First-principles data

Co2MnO5(OH) in Pnma
functional: r²SCAN
calculated E_g: 0.00 eV

WIn₂CuO₄ in #2
functional: r²SCAN
calculated E_g: 0.00 eV

LaF₃ in #62
functional: DD-RSH-CAM with spin-orbit coupling
calculated E_g: 13.05 eV
observed: LaF3 (P-3c1): band gap = 9.7 eV

IrZrPtS₅ in #10, NM calculation
functional: r2SCAN+rVV10
calculated E_g: 0.00 eV

MgTe in #194
functional: HSE
calculated E_g: 1.33 eV
observed: MgTe (phase not stated): band gap = 3.5 eV (approximate)

VFeCoO₅ in #62
functional: r2SCAN+U
calculated E_g: 1.32 eV

TaBa₂O₅ in #2
functional: r²SCAN
calculated E_g: 2.76 eV

AlTiTaO6 in P42nm
functional: HSE
calculated E_g: 3.67 eV

Mo₂PtCuS₆ in #156
functional: r2SCAN+rVV10
calculated E_g: 0.00 eV

NiYCaF₇ in #4
functional: r2SCAN+U
calculated E_g: 5.07 eV

AlO₄N in #176
functional: HSE
calculated E_g: 5.14 eV

Co₄LuGe₂ in #136
functional: r²SCAN
calculated E_g: 0.00 eV

N₃O₁₆Zr₄P₂HF₁₀ in #1
functional: HSE
calculated E_g: 3.99 eV

RuTiS₃ in #14
functional: r2SCAN+rVV10
calculated E_g: 0.00 eV

Nb₃AlO₆ in #1
functional: r²SCAN
calculated E_g: 0.31 eV

AlMnCu₂ Heusler alloy
functional: r²SCAN
calculated E_g: 0.00 eV
observed: band gap = 0 eV (Heusler, metallic, no gap)

Mg2ZrCr in C2/m
functional: r²SCAN
calculated E_g: 0.00 eV

GaCu₃O₃ in #1
functional: r²SCAN
calculated E_g: 0.00 eV

Ni₆VSi in #123
functional: r²SCAN
calculated E_g: 0.00 eV

GaLiGeSiN₄ in #7
functional: r2SCANh
calculated E_g: 4.64 eV

ErYO₆Se in #11
functional: r2SCAN+rVV10
remark: 4f levels left out
calculated E_g: 3.77 eV

AlGa₂FeO₆ in #187
functional: r2SCAN+U
calculated E_g: 2.05 eV

AlMgH₅ in #14
functional: r2SCANh
calculated E_g: 3.96 eV

AlMn₂CuTe₄ in #121
functional: HSE
calculated E_g: 2.41 eV